Simulation summary

According to rVV10, CuAu-ordered CuAlSe2 has an energy relative to the I-42d structure of 116.9 meV/atom.
At the PBEsol level, Ni2MnCu (space group C2/c) (remark: not the ground state) shows a Poisson's ratio (Hill average) of 0.313, a longitudinal speed of sound in a polycrystal of 5.623 km/s, a transverse speed of sound in a polycrystal of 2.933 km/s and an elastic Debye temperature of 437.1 K.